Crystal	Space group	Method	V/N [Å^3/atom]
Hf2VMo2	R-3m	r²SCAN	17.3